Within r2SCAN+rVV10, HCl-exposed β-Si3N4(0001) with 6.0 NH2/nm² and 6.0 NH/nm², after 5.3 HCl/nm² had adsorbed (A = 1.50 nm² per surface cell) is found to have a ⟨q_Bader⟩ before modification, surface N sites taking up 1 added H of -1.57 e and a Q_Bader (mean, after modification) of surface N bonded to 1 added H of -1.46 e.
Within r2SCAN+rVV10, initially bare Al(110), after adsorbing 8.9 H per nm² (0.90 nm² cell) (remark: a rebuilt layer, which a real surface needn't reach) is found to have a ⟨q_Bader⟩ before modification, surface Al sites taking up 1 added H of -0.01 e, a Q_Bader (mean, after modification) of surface Al bonded to 1 added H of 0.50 e, a mean Al–Al back-bond length before modification, for back bonds that stay intact, surface Al bonded to 1 of the added H of 2.803 Å and a final mean length of surviving Al–Al back bonds at surface Al coordinated by 1 added H of 2.838 Å.
the structure obtained from a monolayer of MoS2 by exchanging 5.7 S/nm² for 2 O apiece (A = 1.40 nm² per surface cell) was studied in r2SCAN+rVV10 (remark: a rebuilt layer, which a real surface needn't reach), where its ⟨q_Bader⟩ before modification, surface Mo sites taking up 1 added O equals 1.33 e, its Q_Bader (mean, after modification) of surface Mo bonded to 1 added O equals 1.46 e, its dbb(Mo–S), mean over intact back bonds, before modification, surface Mo bonded to 1 added O equals 2.403 Å and its mean Mo–S back-bond length after modification, intact back bonds of surface Mo bonded to 1 added O equals 2.418 Å.
Within r2SCAN+rVV10, NiAl (110) surface, bare before adsorption, with 17.3 × 10¹⁴ Cl atoms/cm² adsorbed (A = 0.92 nm² per surface cell) (remark: a rebuilt layer, which a real surface needn't reach) is found to have a ⟨q_Bader⟩ before modification, lifted surface Al bonded to 4 added Cl of 1.51 e and a mean net Bader charge after modification, lifted surface Al atoms bonded to 4 added Cl atoms of 2.46 e.
initially bare Cu(110), after adsorbing 8.4 H per nm² (0.72 nm² cell) was studied in r2SCAN+rVV10, where its ⟨q_Bader⟩ before modification, surface Cu sites taking up 1 added H equals -0.01 e, its Q_Bader (mean, after modification) of surface Cu bonded to 1 added H equals 0.12 e, its mean Cu–Cu back-bond length before modification, for back bonds that stay intact, surface Cu bonded to 1 of the added H equals 2.493 Å and its final mean length of surviving Cu–Cu back bonds at surface Cu coordinated by 1 added H equals 2.515 Å.
Within r2SCAN+rVV10, initially bare W(110), after adsorbing 21.2 F per nm² (0.85 nm² cell) (remark: a rebuilt layer, which a real surface needn't reach) is found to have a ⟨q_Bader⟩ before modification, surface W sites taking up 3 added F of -0.07 e, a Q_Bader (mean, after modification) of surface W bonded to 3 added F of 0.78 e, a mean W–W back-bond length before modification, for back bonds that stay intact, surface W bonded to 3 of the added F of 2.716 Å and a final mean length of surviving W–W back bonds at surface W coordinated by 3 added F of 2.733 Å.
Within r2SCAN+rVV10, AlN (10-10) surface, bare before adsorption, with 2.2 × 10¹⁴ Cl atoms/cm² adsorbed (A = 0.93 nm² per surface cell) is found to have a ⟨q_Bader⟩ before modification, surface Al sites taking up 1 added Cl of 2.43 e, a Q_Bader (mean, after modification) of surface Al bonded to 1 added Cl of 2.47 e, a dbb(Al–N), mean over intact back bonds, before modification, surface Al bonded to 1 added Cl of 1.810 Å and a mean Al–N back-bond length after modification, intact back bonds of surface Al bonded to 1 added Cl of 1.867 Å.
the initially bare GaN(10-10) surface at HCl coverage of 6.1 nm⁻² (A = 0.99 nm² per surface cell) was studied in r2SCAN+rVV10, where its ⟨q_Bader⟩ before modification, surface Ga sites taking up 1 added Cl equals 1.55 e, its Q_Bader (mean, after modification) of surface Ga bonded to 1 added Cl equals 1.67 e, its dbb(Ga–N), mean over intact back bonds, before modification, surface Ga bonded to 1 added Cl equals 1.867 Å and its mean Ga–N back-bond length after modification, intact back bonds of surface Ga bonded to 1 added Cl equals 1.945 Å.
Within r2SCAN+rVV10, Si(110), with one H on each top Si atom, after adsorbing 2.4 HF per nm² (1.25 nm² cell) (remark: a rebuilt layer, which a real surface needn't reach) is found to have a ⟨q_Bader⟩ before modification, lifted surface Si bonded to 3 added F of 0.67 e, a mean net Bader charge after modification, lifted surface Si atoms bonded to 3 added F atoms of 2.13 e, an average length of the intact Si–Si back bonds before surface modification, for a lifted surface Si that binds 3 added F of 2.344 Å and a Si–Si distance following modification, averaged over the intact back bonds of a lifted surface Si carrying 3 added F of 2.338 Å.
Within r2SCAN+rVV10, the (0001) face of low quartz (SiO2), initially adsorbate-free and closed by Si–O–Si linkages, with HF adsorbed to an areal density of 0.7 nm⁻² (A = 1.44 nm² per surface cell) (remark: a rebuilt layer, which a real surface needn't reach) is found to have a ⟨q_Bader⟩ before modification, surface Si sites taking up 1 added F of 3.35 e, a Q_Bader (mean, after modification) of surface Si bonded to 1 added F of 3.37 e, a dbb(Si–O), mean over intact back bonds, before modification, surface Si bonded to 1 added F of 1.607 Å and a mean Si–O back-bond length after modification, intact back bonds of surface Si bonded to 1 added F of 1.606 Å.
Within r2SCAN+rVV10, the restructured bare (010) surface of β-Ga2O3 following adsorption of 0.7 molecules of HCl per square nanometer (A = 1.37 nm² per surface cell) (remark: a rebuilt layer, which a real surface needn't reach) is found to have a ⟨q_Bader⟩ before modification, surface Ga sites taking up 1 added Cl of 1.96 e, a Q_Bader (mean, after modification) of surface Ga bonded to 1 added Cl of 1.93 e, a dbb(Ga–O), mean over intact back bonds, before modification, surface Ga bonded to 1 added Cl of 1.934 Å and a mean Ga–O back-bond length after modification, intact back bonds of surface Ga bonded to 1 added Cl of 1.934 Å.
Within r2SCAN+rVV10, initially bare MgO(100) after substitution of 5.7 O per nm², each by 2 Cl (A = 1.41 nm² per surface cell) (remark: a rebuilt layer, which a real surface needn't reach) is found to have a ⟨q_Bader⟩ before modification, lifted surface Mg bonded to 4 added Cl of 1.74 e, a mean net Bader charge after modification, lifted surface Mg atoms bonded to 4 added Cl atoms of 1.74 e, a mean d(Mg–O) of intact back bonds before modification (lifted surface Mg bearing 4 added Cl) of 2.098 Å and a Mg–O bond length following modification, averaged over the intact back bonds of raised surface Mg bonded to 4 added Cl of 1.937 Å.
initially bare monoclinic HfO2(-111), after adsorbing 6.9 HBr per nm² (1.31 nm² cell) was studied in r2SCAN+rVV10 (remark: a rebuilt layer, which a real surface needn't reach), where its ⟨q_Bader⟩ before modification, surface Hf sites taking up 1 added Br equals 2.69 e, its Q_Bader (mean, after modification) of surface Hf bonded to 1 added Br equals 2.67 e, its dbb(Hf–O), mean over intact back bonds, before modification, surface Hf bonded to 1 added Br equals 2.163 Å and its mean Hf–O back-bond length after modification, intact back bonds of surface Hf bonded to 1 added Br equals 2.130 Å.
initially bare monoclinic ZrO2(-111), after adsorbing 0.8 HF per nm² (1.33 nm² cell) was studied in r2SCAN+rVV10, where its ⟨q_Bader⟩ before modification, surface O sites taking up 1 added H equals -1.21 e, its Q_Bader (mean, after modification) of surface O bonded to 1 added H equals -1.27 e, its dbb(O–Zr), mean over intact back bonds, before modification, surface O bonded to 1 added H equals 1.979 Å and its mean O–Zr back-bond length after modification, intact back bonds of surface O bonded to 1 added H equals 2.205 Å.
Within r2SCAN+rVV10, hydroxyl-terminated alpha-Al2O3 (0001) (15.3 bridging OH per nm²) at a HF coverage of 0.7 per nm² (A = 1.37 nm² per surface cell) (remark: a rebuilt layer, which a real surface needn't reach) is found to have a ⟨q_Bader⟩ before modification, surface Al sites taking up 1 added F of 2.60 e, a Q_Bader (mean, after modification) of surface Al bonded to 1 added F of 2.60 e, a dbb(Al–O), mean over intact back bonds, before modification, surface Al bonded to 1 added F of 1.895 Å and a mean Al–O back-bond length after modification, intact back bonds of surface Al bonded to 1 added F of 1.885 Å.
molybdenum (110) surface, bare before adsorption, with 10.7 × 10¹⁴ Br atoms/cm² adsorbed (A = 0.84 nm² per surface cell) was studied in r2SCAN+rVV10, where its ⟨q_Bader⟩ before modification, surface Mo sites taking up 2 added Br equals -0.07 e, its Q_Bader (mean, after modification) of surface Mo bonded to 2 added Br equals 0.30 e, its mean Mo–Mo back-bond length before modification, for back bonds that stay intact, surface Mo bonded to 2 of the added Br equals 2.695 Å and its final mean length of surviving Mo–Mo back bonds at surface Mo coordinated by 2 added Br equals 2.711 Å.
Within r2SCAN+rVV10, O-covered diamond(100) at 7.9 O atoms/nm², starting from the clean (2×1) symmetric-dimer surface (A = 1.01 nm² per surface cell) (remark: a rebuilt layer, which a real surface needn't reach; r2SCAN+rVV10's magnetism here may be an artefact) is found to have a ⟨q_Bader⟩ before modification, surface C sites taking up 2 added O of -0.04 e, a Q_Bader (mean, after modification) of surface C bonded to 2 added O of 0.83 e, a mean C–C back-bond length before modification, for back bonds that stay intact, surface C bonded to 2 of the added O of 1.506 Å and a final mean length of surviving C–C back bonds at surface C coordinated by 2 added O of 1.523 Å.
Within r2SCAN+rVV10, the surface of amorphous InGaZnO4, initially clean, with HBr adsorbed at an areal density of 6.0 nm⁻² (A = 1.16 nm² per surface cell) (remark: a rebuilt layer, which a real surface needn't reach; one patch of a glass that a learned potential made) is found to have a ⟨q_Bader⟩ before modification, surface Ga sites taking up 1 added Br of 1.92 e, a Q_Bader (mean, after modification) of surface Ga bonded to 1 added Br of 1.82 e, a dbb(Ga–O), mean over intact back bonds, before modification, surface Ga bonded to 1 added Br of 1.859 Å and a mean Ga–O back-bond length after modification, intact back bonds of surface Ga bonded to 1 added Br of 1.867 Å.
a rearranged form of bare C54-TiSi2(001), after adsorbing 7.7 Cl per nm² (A = 1.57 nm² per surface cell) was studied in r2SCAN+rVV10 (remark: a rebuilt layer, which a real surface needn't reach), where its ⟨q_Bader⟩ before modification, surface Ti sites taking up 1 added Cl equals 1.24 e, its Q_Bader (mean, after modification) of surface Ti bonded to 1 added Cl equals 1.43 e, its mean interatomic distance prior to modification along the retained back-bonds to Si and Ti neighbours, for surface Ti later bound to 1 newly introduced Cl equals 2.631 Å and its modified-surface average length of uncleaved back bonds to silicon and titanium, for surface titanium bound to 1 of the introduced chlorine atoms equals 2.742 Å.
Within r2SCAN+rVV10, initially bare RuAl(110), after adsorbing 1.0 F per nm² (1.00 nm² cell) (remark: r2SCAN+rVV10's magnetism here may be an artefact) is found to have a ⟨q_Bader⟩ before modification, surface Al sites taking up 1 added F of 1.72 e, a Q_Bader (mean, after modification) of surface Al bonded to 1 added F of 2.10 e, a dbb(Al–Ru), mean over intact back bonds, before modification, surface Al bonded to 1 added F of 2.574 Å and a mean Al–Ru back-bond length after modification, intact back bonds of surface Al bonded to 1 added F of 2.619 Å.
Within r2SCAN+rVV10, initially bare wurtzite ZnO(10-10), after replacing 1.5 O per nm² by 2 Br each (1.34 nm² cell) is found to have a ⟨q_Bader⟩ before modification, surface Zn sites taking up 1 added Br of 1.27 e, a Q_Bader (mean, after modification) of surface Zn bonded to 1 added Br of 1.24 e, a dbb(Zn–O), mean over intact back bonds, before modification, surface Zn bonded to 1 added Br of 1.946 Å and a mean Zn–O back-bond length after modification, intact back bonds of surface Zn bonded to 1 added Br of 1.943 Å.
initially bare cubic TaN(100), after replacing 1.3 N per nm² by 3 Cl each (0.77 nm² cell) was studied in r2SCAN+rVV10 (remark: r2SCAN+rVV10's magnetism here may be an artefact; the starting surface has a lower form), where its ⟨q_Bader⟩ before modification, surface Ta sites taking up 1 added Cl equals 1.90 e, its Q_Bader (mean, after modification) of surface Ta bonded to 1 added Cl equals 1.99 e, its dbb(Ta–N), mean over intact back bonds, before modification, surface Ta bonded to 1 added Cl equals 2.186 Å and its mean Ta–N back-bond length after modification, intact back bonds of surface Ta bonded to 1 added Cl equals 2.200 Å.
rutile TiO2 with 0.9 substitutions per nm² (2 F for one O) on its originally clean (110) facet (A = 1.15 nm² per surface cell) was studied in r2SCAN+rVV10 (remark: a rebuilt layer, which a real surface needn't reach; sensitive to the slab's thickness), where its ⟨q_Bader⟩ before modification, surface Ti sites taking up 1 added F equals 2.33 e, its Q_Bader (mean, after modification) of surface Ti bonded to 1 added F equals 2.38 e, its dbb(Ti–O), mean over intact back bonds, before modification, surface Ti bonded to 1 added F equals 1.991 Å and its mean Ti–O back-bond length after modification, intact back bonds of surface Ti bonded to 1 added F equals 1.959 Å.
Within r2SCAN+rVV10, the previously adsorbate-free (110) face of rutile-structure SnO2 loaded with 7.0 HCl per square nanometer (A = 1.29 nm² per surface cell) (remark: a rebuilt layer, which a real surface needn't reach; sensitive to the slab's thickness) is found to have a ⟨q_Bader⟩ before modification, surface O sites taking up 1 added H of -1.22 e, a Q_Bader (mean, after modification) of surface O bonded to 1 added H of -1.29 e, a dbb(O–Sn), mean over intact back bonds, before modification, surface O bonded to 1 added H of 1.978 Å and a mean O–Sn back-bond length after modification, intact back bonds of surface O bonded to 1 added H of 2.072 Å.
Within r2SCAN+rVV10, initially bare bixbyite Y2O3(111), after adsorbing 6.2 HF per nm² (1.94 nm² cell) (remark: a rebuilt layer, which a real surface needn't reach) is found to have a ⟨q_Bader⟩ before modification, surface O sites taking up 1 added H of -1.46 e, a Q_Bader (mean, after modification) of surface O bonded to 1 added H of -1.36 e, a dbb(O–Y), mean over intact back bonds, before modification, surface O bonded to 1 added H of 2.204 Å and a mean O–Y back-bond length after modification, intact back bonds of surface O bonded to 1 added H of 2.452 Å.
Si0.5Ge0.5(100)-(2×1) with one H per dimer atom, at an adsorbed HCl amount of 4.9 nm⁻² (A = 1.23 nm² per surface cell) was studied in r2SCAN+rVV10 (remark: a rebuilt layer, which a real surface needn't reach; one random arrangement of the alloy), where its ⟨q_Bader⟩ before modification, lifted surface Si bonded to 3 added Cl equals 0.96 e, its mean net Bader charge after modification, lifted surface Si atoms bonded to 3 added Cl atoms equals 2.26 e, its mean d(Si–Ge) of intact back bonds before modification (lifted surface Si bearing 3 added Cl) equals 2.443 Å and its Si–Ge bond length following modification, averaged over the intact back bonds of raised surface Si bonded to 3 added Cl equals 2.371 Å.
InP (110) surface, bare before adsorption, with 16.3 × 10¹⁴ H atoms/cm² adsorbed (A = 1.47 nm² per surface cell) was studied in r2SCAN+rVV10 (remark: a rebuilt layer, which a real surface needn't reach), where its ⟨q_Bader⟩ before modification, surface In sites taking up 1 added H equals 0.87 e, its Q_Bader (mean, after modification) of surface In bonded to 1 added H equals 0.69 e, its dbb(In–P), mean over intact back bonds, before modification, surface In bonded to 1 added H equals 2.509 Å and its mean In–P back-bond length after modification, intact back bonds of surface In bonded to 1 added H equals 2.596 Å.
Within r2SCAN+rVV10, initially bare GaAs(110), after adsorbing 11.8 Cl per nm² (1.35 nm² cell) (remark: a rebuilt layer, which a real surface needn't reach) is found to have a ⟨q_Bader⟩ before modification, lifted surface Ga bonded to 2 added Cl of 0.68 e, a mean net Bader charge after modification, lifted surface Ga atoms bonded to 2 added Cl atoms of 0.95 e, a mean d(Ga–As) of intact back bonds before modification (lifted surface Ga bearing 2 added Cl) of 2.417 Å and a Ga–As bond length following modification, averaged over the intact back bonds of raised surface Ga bonded to 2 added Cl of 2.441 Å.
Within r2SCAN+rVV10, Br adsorbed on clean Ge(100)-p(2×2) with tilted dimers, 12.5 atoms/nm² (A = 1.28 nm² per surface cell) (remark: a rebuilt layer, which a real surface needn't reach) is found to have a ⟨q_Bader⟩ before modification, lifted surface Ge bonded to 2 added Br of 0.07 e, a mean net Bader charge after modification, lifted surface Ge atoms bonded to 2 added Br atoms of 0.83 e, an average length of the intact Ge–Ge back bonds before surface modification, for a lifted surface Ge that binds 2 added Br of 2.531 Å and a Ge–Ge distance following modification, averaged over the intact back bonds of a lifted surface Ge carrying 2 added Br of 2.529 Å.
Within r2SCAN+rVV10, initially bare Ni(100), after adsorbing 12.5 S per nm² (0.96 nm² cell) (remark: a rebuilt layer, which a real surface needn't reach; this coverage is unstable against its neighbours, or a lower structure was missed) is found to have a ⟨q_Bader⟩ before modification, surface Ni sites taking up 2 added S of 0.00 e, a Q_Bader (mean, after modification) of surface Ni bonded to 2 added S of 0.21 e, a mean Ni–Ni back-bond length before modification, for back bonds that stay intact, surface Ni bonded to 2 of the added S of 2.435 Å and a final mean length of surviving Ni–Ni back bonds at surface Ni coordinated by 2 added S of 2.498 Å.